Calculated properties

formula	space group	functional	result
SrCaAgAu	F-43m	DFT (r2SCAN)	unscreened plasma frequency 5.72 eV; vF,rms 7.00 ×10⁵ m/s; λ × ρ0 11.2 ×10⁻¹⁶ Ω m²
Ta5GaP2	I4/mcm	DFT (r2SCAN)	unscreened plasma frequency 4.28 eV; vF,rms 5.18 ×10⁵ m/s; λ × ρ0 14.6 ×10⁻¹⁶ Ω m²; minimum plasma frequency 4.24 eV; ħω_p (max) 4.35 eV; electrical resistivity times electron mean free path (ρ·λ) for transport along the best axis 14.0 ×10⁻¹⁶ Ω m²